Computed values

r2SCAN on r2SCAN+rVV10 geometries run on a free-standing (111) film of 5 cation layers cut from polar orthorhombic (Pca21) HfO2, polar axis c, with 1 × (F⁻ added on the positive face and H⁺ added on the negative face) per 45 Å² cell (remark: not checked against measurements) finished: surface energy γ (mean of both faces, relative to the crystal and free HF at 0 K) = 0.97 J/m^2, relative energy (references: bulk monoclinic P21/c and free HF, 0 K) = 333.0 meV per cation, bulk energy difference ΔE, parent phase minus monoclinic (P21/c) phase = 61.7 meV per cation, HF uptake energy of the bare film, normalised to the number of charge pairs placed on its faces (negative if favourable) = -2.994 eV
PBEsol run on Ta_4 cluster on α-cristobalite SiO2(101) with 4.9 single silanols per nm², adsorption only, no surface reaction (remark: the same calculation in r2SCAN+rVV10 missed its lab check; may include a change of the surface itself; rests on an intact structure that is metastable against reacting with the surface) finished: energy of the heaped or upright form less the flat-lying form = -1.24 eV
CCSD(T)//ωB97X-D3(BJ) run on reaction AsOCl2(g) + e⁻ → AsCl2⁺(g) + O⁻(g) + e⁻ (remark: not checked against measurements) finished: thermochemical onset at 0 K = 10.52 eV
RPBE-D3(0) on r2SCAN+rVV10 geometries run on single CO molecule on freestanding ML h-BN with one O-substituted nanopore (central N + 3 nearest neighbors removed, 6 edge atoms replaced) (remark: r2SCAN+rVV10 missed its lab check on the few such cases measured; partly strain, at r2SCAN+rVV10's lattice constant) finished: permeation TS energy (gas-phase reference) = 0.94 eV, permeation barrier height E(TS) − E(physisorbed) = 1.09 eV
r2SCAN with semicore states run on a-In-Zn-O (cation ratio In:Zn = 1:3), Zn atom (bonded to 4 O at 1.89 to 2.04 Å) (the higher in coupling of 2 such), melt-quench model no. 3, without defects (remark: such values missed their lab check; a learned potential made the glass) finished: C_Q (e²qQ/h) of ⁶⁷Zn = -18.5 MHz
r2SCAN+rVV10 run on clean Cu(100) surface, C atom (bonded to 3 H and C) of intact adsorbed EtOH, adsorbate coverage of 0.99 per nm² finished: shortest C–H bond = 1.09 angstrom, C-H bond length (max) = 1.10 angstrom, carbon–carbon bond length = 1.50 angstrom, vertical offset Δz from the highest non-H atom of the pre-adsorption surface = 3.3 angstrom
ωB97M-V//ωB97X-D3(BJ) run on the gas-phase dissociation MgCpH⁺ → MgCp + H⁺ (remark: not checked against measurements) finished: energy of dissociation at 0 K = 8.10 eV
transition-state theory on RPBE//r2SCAN+rVV10 run on fluorinated rutile SnO2 (110) facet with 9.3 × 10¹⁴ F atoms/cm², ligand transfer F* + AlCl(CH3)2 → CH3* + AlFCl(CH3), which hands CH3 to a top Sn atom (originally bonded to 5 O and 1 F), cell area 1.29 nm² (remark: r2SCAN+rVV10 missed its lab check on barriers; a barrierless path may exist; a higher saddle may lie on the way; a lower path may exist; much of the barrier may be the way back from a partly reacted state; other bonds change too; sensitive to the slab's thickness; the path was followed in a higher electronic state) finished: log10 of the rate per empty site in s⁻¹ for gas-phase reactant at 1 Torr crossing the barrier at 350 °C = -6.2
PBE0-D3(BJ) on r2SCAN+rVV10 geometries run on OH-containing amorphous SiO2 (OH/Si molar ratio 1/6, cell composition Si36O75H6), reaction Si-OH + HCl → Si-Cl + H2O of one molecule with one Si-OH bond, cleavage of one 1.62 Å bond chosen for a low-lying transition state, between an attacked Si bonded to 4 O and a leaving O bonded to 1 H and 1 Si with a bond angle of 118° (remark: the glass is a bond-switching model; a higher saddle may lie on the way) finished: calculated Eg (Γ point, TS) = 6.92 eV
r2SCAN+rVV10 on rescaled rev-vdW-DF2 geometries run on substitutional Sc at the Ru site 1.3 Å below the Al-terminated RuAl(100) surface (remark: the same calculation in rev-vdW-DF2 missed its lab check on pure metals) finished: Sc_Ru defect formation energy with chemical potentials from solid Sc and solid Ru = 1.17 eV, energy of the impurity at this site relative to the same kind of site 4.3 Å deep (negative means more stable here) = 0.87 eV
HSE06 on r2SCAN geometries run on amorphous phase of In-Ga-Zn-O with 3:1:2 cation stoichiometry, O atom (bonded to 2 In and 2 Zn; 3.19 Å from the defect) at an O vacancy holding one H (charge +1; as H on metal; the missing O was bonded to 3 In; nearest metals In at 2.0 Å, In at 2.3 Å, In at 2.5 Å, Zn at 3.6 Å and In at 3.7 Å) (remark: such values missed their lab check; a learned potential made the glass) finished: ¹⁷O NMR quadrupolar coupling parameter C_Q = 3.00 MHz
transition-state theory on rev-vdW-DF2//r2SCAN+rVV10 run on clean W(110) surface, reaction Zr(NMe2)4 → C8H23N4Zr* + H* (by C-H scission; Zr(NMe2)4 = tetrakis(dimethylamido)zirconium) at a full inhibitor layer of bis(dimethylamino)dimethylsilane (bound by SiMe2(NMe2)2 → SiC4H12N* + C2H6N*; 1.3 per nm²), less one molecule per cell,, 1.48 nm² slab cell, gas phase at 10 Pa (remark: not checked against measurements; its electronic state is in doubt; with estimated vibrations) finished: Arrhenius activation energy of the reaction from the adsorbed state at 250 °C = 0.33 eV, log k (base 10, k in s⁻¹) for the surface reaction from the adsorbed state at 250 °C = 9.9, log10 of the rate constant of the reverse reaction in s⁻¹ at 250 °C = 3.7, log10 of the reaction probability per impingement at T = 250 °C = 0.0
r2SCAN+rVV10 run on Gd/Nb-codoped HfO2 in the antipolar Pbca phase, 12.5 cation% Gd and 12.5 cation% Nb, fully relaxed Hf24Gd4Nb4O64 supercell, one special quasi-random structure (remark: not checked against measurements) finished: E − E_Pca2_1 = -13.3 meV per formula unit
r2SCAN+rVV10 run on ClF3 over a complete fcc-hollow H adlayer on Ru(0001), molecular adsorption, coverage 0.99 nm⁻² (remark: at best metastable, as a reacted form is lower in r2SCAN+rVV10) finished: net charge of the adsorbed species by Bader partitioning = -0.35 e, Δφ upon adsorption = 1.13 eV
r²SCAN run on Al substituting for W at the (114)[1-10] symmetric tilt grain boundary in C11b WSi2, substituting on the most open W site, one solute atom per 0.82 nm² (remark: not checked against measurements) finished: segregation energy E_seg (zero: solute substituting in bulk WSi2, negative: bound) = -1.51 eV
ωB97M-V/C-PCM//B3LYP-D4 run on the aqueous cleavage of the Ge-Ge bond of Ge(GeH3)(OH)2-GeH3 (a cluster model of germanium) by water (helped by HF), 3 further explicit waters, etchant at 1 mol/L, an alternative to the lowest path found, direct path with no adduct (remark: this method missed its lab check; ωB97M-V's barriers for Ge and SiGe are far above those from measured etch rates) finished: effective activation Gibbs energy at 25 °C (maximum rise above the lowest preceding minimum, reactants included) = 163.5 kJ mol⁻¹